| Compound | Space group | System | measured | Method | Result |
|---|---|---|---|---|---|
| Zr2Ti2N3 | R-3m | - | - | DFT (r2SCAN) | volume 12.3 Å3/atom |
| Na3BrCl2 | P-3m1 | - | - | diffusion Monte Carlo on cohesion (with LDA's fixed nodes) | cohesive energy E_coh from diffusion quantum Monte Carlo 3.26 eV atom⁻¹ |
| Ag3Zr2F14 | C2/m | - | - | DFT (r2SCAN) | volume 15.2 Å3/atom |
| MgTi3N | Pm-3m | - | - | DFT (r2SCAN) | net magnetization 0.00 Bohr magnetons per atom |
| KNbS2 | P63/mmc | - | - | r2SCAN+rVV10 | bulk modulus 81 GPa |
| Fe7Ni5 | P4/mmm | - | - | DFT (r2SCAN) | bulk modulus 188 GPa |
| Ag2BeSnTe4 | I-42m | - | - | HSE06 with spin-orbit coupling | Eg,dir − Eg (HSE06+SOC) 0.00 eV; decrease in the HSE06 bandgap on including SOC 0.22 eV |
| D019 Mn3Ga | P63/mmc | double counting: fixed, kelvin: 600 | Mn3Ga (tetragonal DO22, I4/mmm): band gap = 0 eV (a metal, no gap) | r2SCAN+DMFT at 600 K with a fixed double counting, paramagnetic | charge gap of the paramagnetic DMFT solution 0.0 eV |
| Fe2Ga3 | P-3m1 | - | - | DFT (r2SCAN) | strain at ultimate tensile strength (UTS) 16 %; ideal tensile strength in the [001] direction 19.3 GPa |
| Pr2Ir2Ga | C2/c | - | - | DFT (r2SCAN) | E_f -0.81 eV atom⁻¹ |
| RuNbO4 | C2/m | nonmagnetic calculation | - | DFT (r2SCAN) | volume 11.1 Å3/atom |
| CoAs2O6 | P-31m | - | - | r2SCAN+U | density 5.66 g/cm³; E_hull (compound itself excluded from the hull) -58 meV per atom |
| Cu2MgSiSe4 | Pmn21 | - | - | r2SCANh | net magnetization 0.00 Bohr magnetons per atom |
| SrCa2Sb2 | P-3m1 | - | - | hybrid DFT (HSE06) | calculated electronic band gap 1.73 eV |
| B1 potassium hydride | - | - | - | hybrid DFT (HSE06) | calculated electronic band gap 4.50 eV |
| PbHg2O4 | C2/m | - | - | AFQMC on cohesion (against r2SCAN) | cohesive energy correction ΔE_coh from AFQMC 0.08 eV atom⁻¹ |